Computed values

1. C₃₀H₃₈O₆ (P-1, triclinic): r2SCAN+rVV10 hole mass (at 12° from the normal to the ac plane) 1.9 m_e, hole mass (at 11° from [101]) 11 m_e
2. BiIrO₆Sr₂ (R-3, rhombohedral): r2SCAN elastic constant (C15) 3.4 GPa